{"compound": "Mn diffusion along the coincidence interface of Cu(111) with bcc Ta(110)", "system": "matched at 14:10 surface cells, rotated by 10.2°, Ta strained by 3.1% and -2.7%", "method": "r2SCAN", "remark": "this method missed its lab check; an idealized interface", "migration barrier of the Mn interstitial or interstitialcy (along [-101]) [eV]": 1.59, "migration barrier of the Mn interstitial or interstitialcy (along [1-21]) [eV]": 1.59}